DFT results

Task: estimate the RPBE on r2SCAN geometries result for magnesium diffusing by the vacancy mechanism in titanium silicon carbide (Ti3SiC2) in #194 (occupying the Si lattice site, associated with a missing Si atom) (remark: not checked against measurements).
Answer: solute-vacancy binding energy (positive if they attract) -0.03 eV

Q: What does RPBE on r2SCAN geometries give for osmium diffusing by the vacancy mechanism in titanium carbide (TiC) in #225 (occupying the Ti lattice site, associated with a missing Ti atom) (remark: not checked against measurements)?
A: The solute-vacancy binding energy (positive if they attract) is 0.59 eV.

Q: What does optB86b-vdW on r2SCAN geometries give for tantalum diffusing by the vacancy mechanism in iridium monosilicide (IrSi) in #62 (Ir sublattice, paired with V_Ir, lattice parameters b < a < c) (remark: not checked against measurements)?
A: The solute-vacancy binding energy (positive if they attract) is 0.17 eV.

Task: estimate the RPBE on r2SCAN geometries result for calcium diffusing by the vacancy mechanism in niobium diboride (NbB2) in #191 (occupying the Nb lattice site, associated with a missing Nb atom) (remark: not checked against measurements).
Answer: solute-vacancy binding energy (positive if they attract) 0.02 eV

Q: What does r2SCAN meta-GGA give for Re migration by the vacancy mechanism in HfC in Fm-3m (on Hf's site, paired with a vacancy of Hf) (remark: not checked against measurements)?
A: The solute-vacancy binding energy (positive if they attract) is 1.18 eV.

Task: estimate the r2SCAN meta-GGA result for V migration by the vacancy mechanism in HfN in Fm-3m (on Hf's site, paired with a vacancy of Hf) (remark: not checked against measurements).
Answer: solute-vacancy binding energy (positive if they attract) 0.09 eV

Q: What does RPBE on r2SCAN geometries give for niobium diffusing by the vacancy mechanism in Ni2Al3 in #164 (occupying the Al lattice site, associated with a missing Al atom) (remark: not checked against measurements; a structure wasn't relaxed in its final electronic state)?
A: The solute-vacancy binding energy (positive if they attract) is 0.25 eV.

Q: What does optB86b-vdW on r2SCAN geometries give for K migration by the vacancy mechanism in IrAl in Pm-3m (on Ir's site, paired with a vacancy of Ir) (remark: not checked against measurements)?
A: The solute-vacancy binding energy (positive if they attract) is 0.09 eV.